Calculations on Ti$_{8}$C$_{3}$ON$_{3}$ [R-3m, No. 166] with r2SCAN yield a resistivity times mean free path along worst axis of 12.5 ×10⁻¹⁶ Ω m².